DFT results

At the HSE06's form level, Mg3ZnO4 (space group Pm-3m) shows an EXX fraction α set by Koopmans' condition of 39 % and a level of the hole's orbital when empty less that when filled, in HSE06 of -0.92 eV.